zinc-blende CdTe [F-43m, No. 216] by HSE06 -> calculated least direct gap 1.57 eV; vs experimental value: band gap = 1.44 eV (cubic, direct)